DFT results

compound & space group & method & lattice parameter a [Å] & c lattice constant [Å] \\
\hline
GaTi₄C₂Se & #187 & r²SCAN & 3.167 & 12.48 \\